First-principles data

*CHC + *O → *C2 + *OH on Ru(101̄5) was studied in rev-vdW-DF2 (remark: this method missed its lab check; a lower path, on which other bonds change too, may exist), where its activation barrier from the separately adsorbed reactants equals 2.12 eV. V_Ge in germanium (at the measured lattice, charge -1, spin 1/2, about Cs symmetry, nucleus: Ge with 3 Ge at 2.51 to 2.53 Å, 3.35 Å from the atom with the most spin) was studied in HSE06 (remark: probably depends on the cell's size; sensitive to the k-mesh; rough, as it's sensitive to the k-mesh; the isotropic part lacks core polarization), where its isotropic ⁷³Ge hyperfine coupling a equals -22.1 MHz and its axial ⁷³Ge hyperfine coupling b (A∥ = a + 2b) equals 0.56 MHz.